DFT results

Task: estimate the r2SCAN meta-GGA result for tetragonal GeTh2 in I4/mcm.
Answer: atomic volume 28 Å^3/atom